Computed values

In the lab, bulk Al2Cu (Al2Cu type, I4/mcm) shows a band gap of 0 eV (a metal, no gap).
Q: What does GGA-PBEsol give for the (1 1 0) surface of fluorite-type Al2Cu (Fm-3m, No. 225) (10.1 Å slab)?
A: The calculated bandgap is 0.00 eV.

Q: What does GGA-PBE give for WMoSSe3 (Cm)?
A: The calculated bandgap is 0.78 eV.

Q: What does HSE06@PBE give for the (11-20) surface of CdZnTe2 (P3m1) (8.8 Å film)?
A: The calculated bandgap is 2.50 eV.

In experiments on bulk RbI (rocksalt, Fm-3m), the band gap is 6.1 eV.
Task: estimate the HSE result for the (1 1 0) surface of B2 RbI (12.3 Å slab).
Answer: calculated bandgap 4.19 eV

Q: What does GGA-PBEsol give for a (110) film of CdS (about 10 Å thick, with O for the outermost S)?
A: The calculated bandgap is 0.72 eV.

Q: What does rev-vdW-DF2 give for H5P3O10 (P-1, No. 2)?
A: The calculated bandgap is 5.41 eV.

Task: estimate the r²SCAN result for Ag5PS4ICl (Pm, No. 6).
Answer: calculated bandgap 1.69 eV

Task: estimate the GGA-PBE result for Cd3In (Pm-3m, No. 221).
Answer: calculated bandgap 0.00 eV

Task: estimate the LAK result for MgZnSiO4 (Imma).
Answer: calculated bandgap 3.96 eV

Task: estimate the PBE+rVV10L result for a thin (001)-oriented layer of W (~8 Å thick, outermost W replaced by Mo).
Answer: calculated bandgap 0.00 eV

Task: estimate the r²SCAN result for a thin (110)-oriented layer of PdNi (approximately 9 Å thick, {100} in cubic notation).
Answer: calculated bandgap 0.00 eV

Q: What does GW (G₀W₀@PBEsol) give for Tl2AlInSe4 (I-42m, No. 121)?
A: The calculated bandgap is 1.15 eV.

Task: estimate the PBEsol0 result for PbSnP2 (P3m1, No. 156).
Answer: calculated bandgap 1.77 eV

In experiments on bulk KSb (P21/c), the band gap is 0.9 eV.
Task: estimate the GGA-PBE result for the (0 1 0) surface of KSb (P2_1/c, No. 14) (10.6 Å slab) (remark: doubtful: the gap is so narrow that the bands may be crossed or inverted).
Answer: calculated bandgap 0.06 eV

Q: What does PBE+D3(BJ) give for the (0 1 0) surface of monoclinic NaOH (8.4 Å slab)?
A: The calculated bandgap is 2.71 eV.

Task: estimate the HSE06@PBE result for the (0 1 0) surface of SnGeO4 (P2_1/c, No. 14) (7.0 Å slab).
Answer: calculated bandgap 3.17 eV